First-principles data

Formula	Symmetry	Case	Functional	Remark	Result
CuAl<sub>2</sub> intermetallic	I4/mcm	randomly distributed substitutional Cu on Al sites, 2.9 per 100 lattice sites, or 4% of the Al sites	r2SCAN on PBEsol geometries	-	approximate relative contribution of copper to the PDOS at E<sub>F</sub> 58 %; approximate relative contribution of aluminum to the PDOS at E<sub>F</sub> 42 %
calcium silicide CaSi	Cmcm	random vacancies on the Si sublattice, 6.2 per 100 lattice sites, or 12% of the Si sites	r2SCAN on PBEsol geometries	-	approximate relative contribution of calcium to the PDOS at E<sub>F</sub> 66 %; approximate relative contribution of silicon to the PDOS at E<sub>F</sub> 34 %
NiAl intermetallic	Pm-3m	randomly located nitrogen interstitial defects (N_i), 6.1 per 100 lattice sites	r2SCAN on PBEsol geometries	-	approximate relative contribution of nickel to the PDOS at E<sub>F</sub> 89 %; approximate relative contribution of aluminum to the PDOS at E<sub>F</sub> 8 %; approximate relative contribution of nitrogen to the PDOS at E<sub>F</sub> 3 %
non-crystalline Ru<sub>80</sub>N<sub>20</sub>	-	melt-quenched	r2SCAN on PBEsol geometries	a learned potential made the glass	approximate fraction of the projected DOS at the Fermi energy on Ru atoms 97 %; approximate fraction of the projected DOS at the Fermi energy on N atoms 3 %
titanium silicide TiSi<sub>2</sub>	Fddd	randomly distributed substitutional Ge on Si sites, 2.9 per 100 lattice sites, or 4% of the Si sites	r2SCAN on PBEsol geometries	-	approximate relative contribution of titanium to the PDOS at E<sub>F</sub> 82 %; approximate relative contribution of silicon to the PDOS at E<sub>F</sub> 17 %; approximate relative contribution of germanium to the PDOS at E<sub>F</sub> 1 %
Pd2Al3	P-3m1	antisite disorder, long-range order parameter 0.75, where 1 is ordered and 0 random	r2SCAN on PBEsol geometries	-	approximate relative contribution of aluminum to the PDOS at E<sub>F</sub> 22 %; approximate relative contribution of palladium to the PDOS at E<sub>F</sub> 78 %
ZrN	Fm-3m	randomly placed N vacancies, 2.9 per 100 lattice sites, or 6% of the N sites	r2SCAN on PBEsol geometries	-	approximate relative contribution of zirconium to the PDOS at E<sub>F</sub> 84 %; approximate relative contribution of nitrogen to the PDOS at E<sub>F</sub> 16 %
tantalum nitride TaN	Fm-3m	random vacancies on the Ta sublattice, 2.9 per 100 lattice sites, or 6% of the Ta sites	r2SCAN on PBEsol geometries	the perfect host distorts too	approximate relative contribution of tantalum to the PDOS at E<sub>F</sub> 86 %; approximate relative contribution of nitrogen to the PDOS at E<sub>F</sub> 14 %
TaC	Fm-3m	randomly placed Al atoms on Ta sites, 5.8 per 100 lattice sites, or 12% of the Ta sites	r2SCAN on PBEsol geometries	-	approximate relative contribution of tantalum to the PDOS at E<sub>F</sub> 82 %; approximate relative contribution of carbon to the PDOS at E<sub>F</sub> 18 %; approximate relative contribution of aluminum to the PDOS at E<sub>F</sub> 1 %
nickel silicide NiSi<sub>2</sub>	Fm-3m	randomly located hydrogen interstitial defects (H_i), 5.8 per 100 lattice sites	r2SCAN on PBEsol geometries	-	approximate relative contribution of nickel to the PDOS at E<sub>F</sub> 67 %; approximate relative contribution of silicon to the PDOS at E<sub>F</sub> 33 %; approximate relative contribution of hydrogen to the PDOS at E<sub>F</sub> 0.0 %
nickel silicide NiSi	Pnma	randomly distributed substitutional Si on Ni sites, 12.0 per 100 lattice sites, or 24% of the Ni sites	r2SCAN on PBEsol geometries	many defects may have changed form on relaxing; a cell changed shape, which a film might not allow	approximate relative contribution of nickel to the PDOS at E<sub>F</sub> 70 %; approximate relative contribution of silicon to the PDOS at E<sub>F</sub> 30 %
Ru<sub>2</sub>Al<sub>3</sub> intermetallic	I4/mmm	randomly distributed substitutional Ru on Al sites, 6.0 per 100 lattice sites, or 10% of the Al sites	r2SCAN on PBEsol geometries	run without spin, though such a defect may be magnetic	approximate relative contribution of aluminum to the PDOS at E<sub>F</sub> 3 %; approximate relative contribution of ruthenium to the PDOS at E<sub>F</sub> 97 %